According to r2SCAN + T-matrix and Boltzmann transport, interstitial As in beta-Si3N4 (P63/m) (charge +2, 1 unpaired electron, no free-carrier scattering, averaged over directions) (remark: this method missed its lab check on dopants that give free carriers; the defect's scattering is probably a little low; leaves out scattering by the defect's spin or reorientation; this method makes the pure crystal's conductivity far too high; rough, as an atom is too loosely held to be harmonic) has a lattice heat conductivity for 1 × 10¹⁷ defects per cubic centimetre at 300 K of 205 W/mK, a lattice thermal conductivity κL (300 K, 1e18 defects/cm³) of 203 W/mK, a phonon contribution to the thermal conductivity at 300 K with 1 × 10¹⁹ defects per cm³ of 189 W/mK, a κ_latt(300 K) at a defect concentration of 1×10²⁰ cm⁻³ of 123 W/mK and a κ_lat(300 K) at a defect concentration of 1×10²¹ cm⁻³ of 40.5 W/mK. At the HSE06 (partly with r2SCAN force constants) + T-matrix and Boltzmann transport level, a boron atom occupying an arsenic lattice site (B_As) in InAs (charge state -2, free-carrier scattering neglected, defect concentration 1 × 10²⁰ cm⁻³) (remark: the same calculation in r2SCAN missed its lab check on dopants that give free carriers; the defect's scattering is probably a little low) shows a lattice thermal conductivity κL at 300 K including only the force-constant perturbation of the defect of 21.5 W/mK. According to HSE06 (partly with r2SCAN force constants) + T-matrix and Boltzmann transport, an arsenic atom occupying an oxygen lattice site (As_O) in bixbyite In2O3 (off-centre As configuration with q = +1, phonon–electron scattering omitted) (remark: the same calculation in r2SCAN missed its lab check on dopants that give free carriers; the defect's scattering is probably a little low; rough, as it's largely extrapolated to long waves) has a κ_lat(300 K) at a defect concentration of 1×10²¹ cm⁻³ of 5.21 W/mK. According to r2SCAN + T-matrix and Boltzmann transport, a nickel atom occupying a carbon lattice site (Ni_C) in zinc-blende SiC (defect charge +2, off-center Ni resembling an interstitial next to a vacancy, scattering by free carriers excluded, 1e20 defects per cm³) (remark: this method missed its lab check on dopants that give free carriers; may not be converged in the phonon mesh) has a κ_lat at 300 K with the defects modeled as pure mass disorder of 268 W/mK. According to PBEsol (partly with r2SCAN force constants) + T-matrix and Boltzmann transport, Mg on In's site in wurtzite InN (P63mc) (charge -1, no free-carrier scattering, averaged over directions) (remark: the same calculation in r2SCAN missed its lab check on dopants that give free carriers; the defect's scattering is probably a little low; the host's gap nearly or wholly closes in this functional) has a lattice heat conductivity for 1 × 10¹⁷ defects per cubic centimetre at 300 K of 112 W/mK, a lattice thermal conductivity κL (300 K, 1e18 defects/cm³) of 110 W/mK, a phonon contribution to the thermal conductivity at 300 K with 1 × 10¹⁹ defects per cm³ of 99.3 W/mK, a κ_latt(300 K) at a defect concentration of 1×10²⁰ cm⁻³ of 64.9 W/mK and a κ_lat(300 K) at a defect concentration of 1×10²¹ cm⁻³ of 26.4 W/mK. At the r2SCAN + T-matrix and Boltzmann transport level, a phosphorus atom occupying a gallium lattice site (P_Ga) in GaAs (q = +2, without phonon-carrier scattering) (remark: this method missed its lab check on dopants that give free carriers; the defect's scattering is probably a little low) shows a lattice heat conductivity for 1 × 10¹⁷ defects per cubic centimetre at 300 K of 42.6 W/mK, a lattice thermal conductivity κL (300 K, 1e18 defects/cm³) of 42.4 W/mK, a phonon contribution to the thermal conductivity at 300 K with 1 × 10¹⁹ defects per cm³ of 40.8 W/mK, a κ_latt(300 K) at a defect concentration of 1×10²⁰ cm⁻³ of 32.3 W/mK and a κ_lat(300 K) at a defect concentration of 1×10²¹ cm⁻³ of 18.0 W/mK. According to HSE06 (partly with r2SCAN force constants) + T-matrix and Boltzmann transport, a substitutional molybdenum dopant (Mo_Si) in Si (charge-neutral, N↑ − N↓ = 2) (remark: the same calculation in r2SCAN missed its lab check; leaves out scattering by the defect's spin or reorientation; from a small supercell, whose images affect the defect strongly) has a lattice heat conductivity for 1 × 10¹⁷ defects per cubic centimetre at 300 K of 173 W/mK, a lattice thermal conductivity κL (300 K, 1e18 defects/cm³) of 166 W/mK, a phonon contribution to the thermal conductivity at 300 K with 1 × 10¹⁹ defects per cm³ of 137 W/mK and a κ_latt(300 K) at a defect concentration of 1×10²⁰ cm⁻³ of 74.1 W/mK. At the r2SCAN + T-matrix and Boltzmann transport level, W on Al's site in zinc-blende AlAs (F-43m) (charge +1, 2 unpaired electrons, no free-carrier scattering) (remark: this method missed its lab check on dopants that give free carriers; the defect's scattering is probably a little low; leaves out scattering by the defect's spin or reorientation) shows a lattice heat conductivity for 1 × 10¹⁷ defects per cubic centimetre at 300 K of 99.8 W/mK, a lattice thermal conductivity κL (300 K, 1e18 defects/cm³) of 94.5 W/mK, a phonon contribution to the thermal conductivity at 300 K with 1 × 10¹⁹ defects per cm³ of 69.7 W/mK, a κ_latt(300 K) at a defect concentration of 1×10²⁰ cm⁻³ of 30.4 W/mK and a κ_lat(300 K) at a defect concentration of 1×10²¹ cm⁻³ of 9.77 W/mK. According to HSE06 (partly with r2SCAN force constants) + T-matrix and Boltzmann transport, a calcium atom occupying a zinc lattice site (Ca_Zn) in GaInZnO4 (#160) (ordered structure, neutral defect, directionally averaged) (remark: the same calculation in r2SCAN missed its lab check; the real, disordered material conducts heat much less well) has a lattice heat conductivity for 1 × 10¹⁷ defects per cubic centimetre at 300 K of 25.4 W/mK, a lattice thermal conductivity κL (300 K, 1e18 defects/cm³) of 25.4 W/mK, a phonon contribution to the thermal conductivity at 300 K with 1 × 10¹⁹ defects per cm³ of 25.1 W/mK, a κ_latt(300 K) at a defect concentration of 1×10²⁰ cm⁻³ of 23.1 W/mK and a κ_lat(300 K) at a defect concentration of 1×10²¹ cm⁻³ of 15.5 W/mK. According to PBEsol (partly with r2SCAN force constants) + T-matrix and Boltzmann transport, a cobalt atom occupying an aluminum lattice site (Co_Al) in AlN (q = -1, S = 3/2, n_def = 1×10²⁰ cm⁻³, without phonon–carrier scattering, orientational average) (remark: the same calculation in r2SCAN missed its lab check on dopants that give free carriers; leaves out scattering by the defect's spin or reorientation) has a κ_lat at 300 K with the defects modeled as pure mass disorder of 200 W/mK. At the PBEsol (partly with r2SCAN force constants) + T-matrix and Boltzmann transport level, P on O's site in monoclinic HfO2 (P21/c) (threefold O site, charge +5, P relaxed off the site, like an interstitial beside a vacancy, no free-carrier scattering, averaged over directions) (remark: the same calculation in r2SCAN missed its lab check on dopants that give free carriers; the defect's scattering is probably a little low; the host's anharmonic force constants fit less well than usual) shows a lattice heat conductivity for 1 × 10¹⁷ defects per cubic centimetre at 300 K of 13.1 W/mK, a lattice thermal conductivity κL (300 K, 1e18 defects/cm³) of 13.0 W/mK, a phonon contribution to the thermal conductivity at 300 K with 1 × 10¹⁹ defects per cm³ of 12.3 W/mK, a κ_latt(300 K) at a defect concentration of 1×10²⁰ cm⁻³ of 8.68 W/mK and a κ_lat(300 K) at a defect concentration of 1×10²¹ cm⁻³ of 3.96 W/mK. At the PBEsol (partly with r2SCAN force constants) + T-matrix and Boltzmann transport level, a nitrogen atom occupying an oxygen lattice site (N_O) in monoclinic Ga2O3 (threefold-coordinated O site with two tetrahedral Ga neighbors, -1 charge state, free-carrier scattering neglected, defect concentration 1×10²⁰ cm⁻³, directionally averaged) (remark: the same calculation in r2SCAN missed its lab check on dopants that give free carriers; the defect's scattering is probably a little low) shows a lattice thermal conductivity κL at 300 K including only the force-constant perturbation of the defect of 16.4 W/mK. According to PBEsol (partly with r2SCAN force constants) + T-matrix and Boltzmann transport, a gold atom occupying a gallium lattice site (Au_Ga) in GaN (q = +1, S = 3/2, n_def = 1×10²⁰ cm⁻³, without phonon–carrier scattering, orientational average) (remark: the same calculation in r2SCAN missed its lab check on dopants that give free carriers; the defect's scattering is probably a little low; leaves out scattering by the defect's spin or reorientation; from a small supercell, whose images affect the defect strongly) has a phonon thermal conductivity kph at 300 K for a Casimir length of 20 nm of 15.9 W/mK, a phonon thermal conductivity kph at 300 K for a Casimir length of 100 nm of 33.2 W/mK and a phonon thermal conductivity kph at 300 K for a Casimir length of 1000 nm of 53.9 W/mK. According to HSE06 (partly with r2SCAN force constants) + T-matrix and Boltzmann transport, Mo on B's site in zinc-blende BP (F-43m) (charge +1, 2 unpaired electrons, no free-carrier scattering, 1e20 defects/cm³) (remark: the same calculation in r2SCAN missed its lab check on dopants that give free carriers; leaves out scattering by the defect's spin or reorientation; from a small supercell, whose images affect the defect strongly) has a κ_lat at 300 K with the defects modeled as pure mass disorder of 162 W/mK and a lattice thermal conductivity κL at 300 K including only the force-constant perturbation of the defect of 183 W/mK. At the HSE06 (partly with r2SCAN force constants) + T-matrix and Boltzmann transport level, the aluminum interstitial (Al_i) in Ge (charge state +1, free-carrier scattering neglected, defect concentration 1 × 10²⁰ cm⁻³) (remark: the same calculation in r2SCAN missed its lab check on dopants that give free carriers; from a small supercell, whose images affect the defect strongly) shows a phonon thermal conductivity kph at 300 K for a Casimir length of 20 nm of 6.53 W/mK, a phonon thermal conductivity kph at 300 K for a Casimir length of 100 nm of 12.7 W/mK and a phonon thermal conductivity kph at 300 K for a Casimir length of 1000 nm of 23.3 W/mK. According to HSE06 (partly with r2SCAN force constants) + T-matrix and Boltzmann transport, a magnesium atom occupying a boron lattice site (Mg_B) in c-BN (charge state -1, free-carrier scattering neglected, defect concentration 1 × 10²⁰ cm⁻³) (remark: the same calculation in r2SCAN missed its lab check on dopants that give free carriers) has a κ_lat at 300 K with the defects modeled as pure mass disorder of 640 W/mK. At the r2SCAN + T-matrix and Boltzmann transport level, Re on C's site in C (Fd-3m) (charge -1, no free-carrier scattering) (remark: this method missed its lab check on dopants that give free carriers) shows a lattice heat conductivity for 1 × 10¹⁷ defects per cubic centimetre at 300 K of 2310 W/mK, a lattice thermal conductivity κL (300 K, 1e18 defects/cm³) of 2130 W/mK, a phonon contribution to the thermal conductivity at 300 K with 1 × 10¹⁹ defects per cm³ of 1410 W/mK and a κ_latt(300 K) at a defect concentration of 1×10²⁰ cm⁻³ of 430 W/mK. At the r2SCAN + T-matrix and Boltzmann transport level, In on Ge's site in rutile GeO2 (P42/mnm) (charge -1, no free-carrier scattering, averaged over directions) (remark: this method missed its lab check on dopants that give free carriers; the defect's scattering is probably a little low) shows a lattice heat conductivity for 1 × 10¹⁷ defects per cubic centimetre at 300 K of 53.5 W/mK, a lattice thermal conductivity κL (300 K, 1e18 defects/cm³) of 53.3 W/mK, a phonon contribution to the thermal conductivity at 300 K with 1 × 10¹⁹ defects per cm³ of 51.5 W/mK, a κ_latt(300 K) at a defect concentration of 1×10²⁰ cm⁻³ of 41.8 W/mK and a κ_lat(300 K) at a defect concentration of 1×10²¹ cm⁻³ of 22.3 W/mK. At the r2SCAN + T-matrix and Boltzmann transport level, a nitrogen atom occupying an oxygen lattice site (N_O) in rutile SnO2 (charge q = 0, spin moment 1 μB, n_def = 1×10²⁰ cm⁻³, orientationally averaged) (remark: this method missed its lab check; leaves out scattering by the defect's spin or reorientation) shows a κ_lat at 300 K with the defects modeled as pure mass disorder of 47.1 W/mK and a lattice thermal conductivity κL at 300 K including only the force-constant perturbation of the defect of 45.6 W/mK. According to HSE06 (partly with r2SCAN force constants) + T-matrix and Boltzmann transport, a carbon atom occupying an oxygen lattice site (C_O) in corundum (Al2O3) (charge state -2, free-carrier scattering neglected, defect concentration 1 × 10²⁰ cm⁻³) (remark: the same calculation in r2SCAN missed its lab check on dopants that give free carriers; the defect's scattering is probably a little low; the change in the bonds probably reaches beyond the atoms calculated) has a 300 K lattice thermal conductivity k⊥c of 31.8 W/mK and a κL ∥ c at 300 K of 33.2 W/mK. According to HSE06 (partly with r2SCAN force constants) + T-matrix and Boltzmann transport, an antimony atom occupying a zirconium lattice site (Sb_Zr) in m-ZrO2 (defects of charge +1 at 1×10²⁰ cm⁻³, no scattering by free electrons or holes, mean over crystal directions) (remark: the same calculation in r2SCAN missed its lab check on dopants that give free carriers; the defect's scattering is probably a little low; the host's anharmonic force constants fit less well than usual) has a phonon thermal conductivity kph at 300 K for a Casimir length of 20 nm of 4.64 W/mK, a phonon thermal conductivity kph at 300 K for a Casimir length of 100 nm of 6.48 W/mK and a phonon thermal conductivity kph at 300 K for a Casimir length of 1000 nm of 8.38 W/mK. At the r2SCAN + T-matrix and Boltzmann transport level, a nickel atom occupying a silicon lattice site (Ni_Si) in zinc-blende GeSi (modeled as ordered, uncharged defects at 1E20/cm³) (remark: this method missed its lab check; rough, as its electronic state depends on the k-points; the real, disordered material conducts heat much less well) shows a κ_lat at 300 K with the defects modeled as pure mass disorder of 105 W/mK and a lattice thermal conductivity κL at 300 K including only the force-constant perturbation of the defect of 23.2 W/mK.